DFT results

Task: estimate the HSE06 ΔSCF on r²SCAN geometries result for an O atom (neighbours Ga at 1.84 Å (which has 4 O), Ga at 1.84 Å (4 O), Zn at 2.03 Å (4 O); 3.77 Å from the defect) at an O vacancy (charge 0; the missing O was bonded to 1 In and 2 Ga; nearest metals Ga at 1.9 Å, In at 2.2 Å, Ga at 3.0 Å, In at 3.0 Å and Zn at 3.5 Å) in amorphous InGaZnO4 (remark: not checked against measurements; a learned potential made the glass; includes a lasting rearrangement of the glass).
Answer: core-level O 1s binding-energy shift (relative to its element's mean in the defect-free film) 0.25 eV